First-principles data

We ran PET-OMat-S (machine-learned potential) on Ru7Pd (Im-3m) (on the lattice of Fe7Pd) and found that its min. optical phonon freq. at Γ (imag. as negative) is -274.3 cm⁻¹.

When RbInSe (Cmcm) is calculated with r²SCAN, the min. optical phonon freq. at Γ (imag. as negative) is 42.72 cm⁻¹.

When V2TaSn (Cmcm) is calculated with HSE06, the min. optical phonon freq. at Γ (imag. as negative) is 69.30 cm⁻¹.

We ran PBEsol on AgHg2TlSe2S2 (Cm) and found that its min. optical phonon freq. at Γ (imag. as negative) is 18.33 cm⁻¹.